DFT results

1. YZrO3 (space group C2): DFT (r2SCAN) yttrium 4d occupation number per atom 1.3, mean energy of the filled yttrium 4d states measured from the valence band edge -5.43 eV, zirconium 4d occupation number per atom 2.0, mean energy of the filled zirconium 4d states measured from the valence band edge -4.99 eV, oxygen 2p occupation number per atom 4.9, mean energy of the filled oxygen 2p states measured from the valence band edge -5.47 eV
2. Ca2PdCu3Ge4 (space group #115): DFT (r2SCAN) bulk resistivity times mean free path along the axis where the product is largest 20.3 ×10⁻¹⁶ Ω m²
3. Mg3In5Ga3 (space group P-62m): DFT (r2SCAN) plasma frequency 6.64 eV, vF,rms 9.56 ×10⁵ m/s, ρλ 11.5 ×10⁻¹⁶ Ω m², minimum plasma energy ħω_p 6.20 eV, maximum plasma energy ħω_p 7.43 eV, ρλ product along the best axis 9.12 ×10⁻¹⁶ Ω m²
4. LaCrZr2N4 (space group #63): DFT (r2SCAN) Vzz at the La nucleus -10.5 ×10²¹ V/m², (Vxx − Vyy)/Vzz at the La site 0.42, size of the La NMR quadrupolar coupling CQ 52.5 MHz, max. NQR freq. (La) 11.1 MHz, Vzz at the Cr nucleus -2.11 ×10²¹ V/m², (Vxx − Vyy)/Vzz at the Cr site 0.91
5. C13H10ClFO3S2 (space group #2): r2SCAN+rVV10 calculated minimum direct band gap 2.78 eV
6. Tl3LaCe2Se6 (space group #12): r2SCAN+rVV10 volume per atom 31.2 Å3/atom
7. Zr2CoB6 (space group Pbam): DFT (r2SCAN) average volume of zirconium atoms by Bader partitioning 11.5 Å^3, average volume of cobalt atoms by Bader partitioning 9.8 Å^3, average volume of boron atoms by Bader partitioning 8.5 Å^3
8. (S8)3(AsI3) (space group #160): r2SCAN+rVV10 DOS effective mass md* of the conduction band 3.5 m₀, electron effective density of states (Nc) at 300 K 1.7e+20 cm^-3, gap to the next-higher conduction band 0.32 eV, effective mass of holes 2.9 m₀, density of states effective mass of holes 6.5 m₀, valence-band effective DOS at 300 K 4.2e+20 cm^-3